Calculated properties

Within DFT-r2SCAN, dissolved Zn in zirconium disilicide (Cmcm) (chemical-potential range limited by precipitation of the pure elements or by vacancies forming spontaneously, without other compounds as competing phases) (remark: this method missed its lab check) is found to have an activation energy for Si-vacancy-mediated diffusion at equilibrium under Zr-rich conditions, referenced to the most stable site of 1.48 eV and an activation energy for Si-vacancy-mediated diffusion at equilibrium under Si-rich conditions, referenced to the most stable site of 2.27 eV.